First-principles data

r2SCAN gives a Zn atom (bonded to 4 O; 3.50 Å from the defect) at interstitial H (charge -1; as a hydroxyl; nearest metals Ga at 2.5 Å, Zn at 2.7 Å, In at 2.7 Å, Zn at 3.1 Å and In at 3.2 Å) in amorphous In-Ga-Zn oxide (In:Ga:Zn = 4:1:1) (remark: such values missed their lab check; a learned potential made the glass; it may ionize in a larger cell; metals trap two of the electrons, and in HSE06 such forms are almost never as stable as charge +1) a zinc-67 quadrupolar coupling C_Q of 33.8 MHz and a quadrupole asymmetry parameter η of 0.79.

B3LYP-D4/C-PCM predicts that the first saddle point along the Si–O bond-breaking path for Si(OSiH3)2(OCH3)-OSiH3 (SiO2 cluster model) + F⁻ in water (3 further explicit waters, etchant at 1 mol/L, associative path; at this point: Si-F forms) has a Si–O distance to the leaving group of 1.644 Å, an imaginary frequency magnitude of 72 cm-1, a Si-F distance (forming bond) of 2.293 Å and a ∠(forming bond, bond to LG) of 79 degrees.

r2SCAN+rVV10 gives antipolar orthorhombic Pbca HfO2 with cation fractions of 12.5% lutetium and 12.5% niobium (fully relaxed, single Hf24Lu4Nb4O64 SQS) (remark: not checked against measurements) an energy relative to the polar o-phase (Pca2_1) of -17.1 meV per formula unit.

LDA on r2SCAN+rVV10 geometries gives a shorted capacitor of polar (Pca21) Hf0.5Zr0.5O2 (001) between Mo(110) electrodes (8 cation planes thick, ordered alloy, bcc Mo strained to fit the film, abrupt single-domain model, polarization counted from cubic fluorite, with 1/2 H added for each outermost cation at its top interface, at the top electrode) (remark: the same calculation in r2SCAN+rVV10 missed its lab check; includes any change in the interface's bonding) an n-type Schottky barrier for P away from the electrode relative to P toward it of -0.23 eV.

r2SCAN+rVV10 gives HfO2 in its polar orthorhombic Pca2₁ form with Ce replacing 12.5% of the cations, the dopants placed on neighbouring sites (zero stress, Hf28Ce4O64 supercell, single domain, axis 1 ∥ long axis, axis 3 ∥ P (fluorite reference)) (remark: not checked against measurements) a piezoelectric coefficient e33 of -1.57 C/m², a piezoelectric coefficient e31 of -1.49 C/m², a piezoelectric coefficient e32 of -1.44 C/m², a piezoelectric coefficient e15 of -0.17 C/m² and a piezoelectric coefficient e24 of 0.62 C/m².

r2SCAN gives an H atom (neighbours Ga at 1.79 Å (which has 4 O); nearest O at 1.94 and 2.21 Å) at interstitial H (charge 0; as H on metal; nearest metals Ga at 1.8 Å, Ga at 2.5 Å, Ga at 2.5 Å, Ga at 2.8 Å and Ga at 3.0 Å) in amorphous Ga2O3 (a-Ga2O3) (remark: a learned potential made the glass; this form is never the stable one in HSE06) an isotropic ¹H HFCC of 946 MHz, a principal ¹H hyperfine coupling constant of least magnitude of 937 MHz, a ¹H hyperfine coupling tensor principal component (intermediate in magnitude) of 946 MHz and a ¹H hyperfine interaction along the principal axis of strongest coupling of 956 MHz.

r2SCAN+rVV10//PBE0-D3(BJ) gives the gas-phase reaction AlH(CH3)2 → AlH(CH2) + CH4 (remark: not checked against measurements) a ΔH_298K of reaction of 263.3 kJ mol⁻¹.

ωB97M-V//ωB97X-D3(BJ) gives gaseous RhHCl2 (name: dichlorohydridorhodium) a Rh 4d AO contribution to the excess-electron MO (optimized anion) of 77 %, a Cl 3p AO contribution to the excess-electron MO (optimized anion) of 13 %, a Rh 5s AO contribution to the excess-electron MO (optimized anion) of 8 % and a r_rms of the extra electron's orbital in the relaxed anion of 1.4 Å.

r2SCAN + a Boltzmann size-effect model predicts that B19 AuCd ((111) single crystal, in-plane transport perpendicular to [1-10], fully diffuse surface scattering (p = 0)) (remark: not checked against measurements; its bulk resistivity comes from a calculation that missed its lab check) has a film resistivity ρ at t = 5 nm, T = 295 K of 15.9 μΩ cm, a film resistivity ρ at t = 10 nm, T = 295 K of 12.2 μΩ cm and a film resistivity ρ at t = 20 nm, T = 295 K of 10.1 μΩ cm.

transition-state theory on optB88-vdW//r2SCAN+rVV10 (no better than guessing on published processes) gives the initial uptake of SiH4 with no inhibitor on clean Si(100)-p(2×2) with buckled dimers vs. amorphous SiO2 with 4.1 OH/nm² (precursor pressure at the surface 10 Pa) (remark: r2SCAN+rVV10 missed its lab check on sticking probabilities; first steps on ideal surfaces, not a film's selectivity; one patch of a glass that a learned potential made; the slab has a lower form; this approach missed its lab check on selectivity) a log10 S at 400 °C (S being the uptake rate on bare Si divided by that on SiO2) of 8.6 and a log10 S at 500 °C (S being the uptake rate on bare Si divided by that on SiO2) of 7.5.

HSE06 predicts that an N vacancy with added H near the interface of pseudomorphic Al0.25Ga0.75N on GaN(0001) (Ga-face GaN(0001)/Al0.25Ga0.75N, interface no. 1, 1.6 Å on the GaN side) (remark: one site in one model; a metastable level; the passivant doesn't stay bonded at the defect; its depth differs with its charge; this method missed its lab check) has a +2/+1 CTL relative to the GaN VBM of 2.53 eV.

PBE0-D3(BJ)//ωB97X-D3(BJ) gives the exit-channel complex of the gas-phase Ga(CH3)3 + Zn(C2H5)2 → Ga(C2H5)(CH3)2 + Zn(C2H5)(CH3) ligand exchange (spin multiplicity 1) (remark: not checked against measurements) an enthalpy relative to the separated reactants at 298 K of -30.5 kJ mol⁻¹.

ωB97M-V//r2SCAN+rVV10 predicts that the etch step CH3F(g) → CH3 (on 1 O) + F (on 1 Ti) (CH3F breaking its C-F bond) on bare anatase TiO2(001) (1.28 nm² cell) (remark: not checked against measurements; a higher saddle may lie on the way; the saddle covers only a later part of the step; the saddle covers only part of the step) has an activation barrier in the reverse direction of 3.17 eV.

r2SCAN predicts that Co at the Y position (CoY) in YAl3N4 in Cm (alloy with ordered site occupancies) has a Bader charge on Co for defect charge state q = +2 of 1.25 e, a Bader charge on Co for defect charge state q = 0 of 1.27 e and a Bader charge on Co for defect charge state q = -1 of 1.05 e.

LAK on r2SCAN geometries predicts that an In atom (bonded to 6 O; 3.07 Å from the defect) at an O vacancy holding two H (charge +2; as one H on metal and a hydroxyl; the missing O was bonded to 2 In and 2 Ga; nearest metals Ga at 1.8 Å, In at 2.0 Å, Ga at 2.4 Å, In at 2.6 Å and In at 3.7 Å) in amorphous InGaZnO4 cooled from the melt at 270 K/ps (remark: such values missed their lab check, which had only other elements; a learned potential made the glass) has an indium-115 quadrupolar coupling C_Q of 236 MHz.

r2SCAN ΔSCF gives an O atom (neighbours Zn at 1.98 Å (which has 4 O), In at 2.09 Å (5 O), In at 2.30 Å (6 O), In at 2.31 Å (5 O); 2.71 Å from the defect) at interstitial H (charge -1; as H on metal; nearest metals In at 1.8 Å, In at 2.6 Å, In at 2.7 Å, In at 3.0 Å and In at 3.1 Å) in amorphous indium zinc oxide with an atomic In:Zn ratio of 5:1 (remark: not checked against measurements; a learned potential made the glass; usually not the lowest form at this charge; without the cell's charged background, about 0.2 eV higher per unit of positive charge) an EB(O 1s) − ⟨EB(O 1s, defect-free film)⟩ of 0.11 eV.